First-principles data

single gas-phase pair of neutral F and Au atoms, lowest electronic state found, positive if the Au end is positive by scalar-relativistic r2SCAN → μ at 0.25 Å separation 1.48 D, μ at 0.3 Å separation 1.17 D, μ at 0.35 Å separation 0.60 D, μ at 0.4 Å separation -0.31 D, μ at 0.45 Å separation -1.41 D, μ at 0.5 Å separation -1.22 D
gaseous TeO2(OH), name: hydroxodioxotellurium by ωB97M-V without VV10//ωB97X-D3(BJ) → permanent dipole moment 2.71 D
gaseous Ti(N(CH3)2)3Cp by PBE0-D3(BJ) → total dipole moment 0.32 D, ε_HOMO -5.57 eV, theoretical ε_LUMO − ε_HOMO 4.80 eV, zero-point energy (ZPE) 867.4 kJ/mol, molar entropy in the standard state at 298 K 587 J/(mol K)
gaseous ZrCpMe, name: (cyclopentadienyl)(methyl)zirconium by ωB97M-V without VV10//ωB97X-D3(BJ) → permanent dipole moment 1.79 D
gaseous Cu(NH2)(acac), name: (acetylacetonato)(amido)copper by ωB97M-V without VV10//ωB97X-D3(BJ) → permanent dipole moment 1.67 D
single gas-phase pair of neutral O and Ru atoms, lowest electronic state found, positive if the Ru end is positive by scalar-relativistic r2SCAN → μ at 1 Å separation -3.99 D, μ at 1.1 Å separation -3.07 D, μ at 1.2 Å separation -2.05 D, μ at 1.3 Å separation -0.31 D, μ at 1.4 Å separation 0.62 D, μ at 1.5 Å separation 1.75 D
gaseous CuCp(NH3) by PBE0-D3(BJ) → dipole moment μ 6.33 D, ε_HOMO -5.00 eV, theoretical energy difference between the LUMO and the HOMO 4.02 eV, zero-point energy (ZPE) 317.7 kJ/mol, molar entropy under standard conditions of pressure, 298 K 395 J/(mol K), harmonic wavenumber of the strongest infrared band 775 cm-1
single gas-phase pair of neutral Ti and La atoms, lowest electronic state found, positive if the La end is positive by scalar-relativistic r2SCAN → μ at 0.3 Å separation 0.89 D, μ at 0.35 Å separation -1.29 D, μ at 0.4 Å separation 1.45 D, μ at 0.45 Å separation -0.98 D, μ at 0.5 Å separation -1.00 D, μ at 0.6 Å separation -1.44 D
gaseous Rh(CH2CHCH2)2(HCOO) by ωB97X-D3(BJ) → total dipole moment 2.96 D
single gas-phase pair of neutral Mg and Te atoms, lowest electronic state found, positive if the Te end is positive by scalar-relativistic r2SCAN → μ at 2 Å separation -5.84 D, μ at 2.2 Å separation -6.44 D, μ at 2.4 Å separation -6.86 D
single gas-phase pair of neutral Rh and Cs atoms, lowest electronic state found, positive if the Cs end is positive by scalar-relativistic r2SCAN → μ at 0.8 Å separation 2.23 D, μ at 0.9 Å separation -1.50 D, μ at 1 Å separation 1.81 D, μ at 1.1 Å separation 0.85 D, μ at 1.2 Å separation -0.24 D, μ at 1.3 Å separation -0.75 D
gaseous ZnMe(SiH3), name: methyl(silyl)zinc by ωB97M-V without VV10//ωB97X-D3(BJ) → permanent dipole moment 0.89 D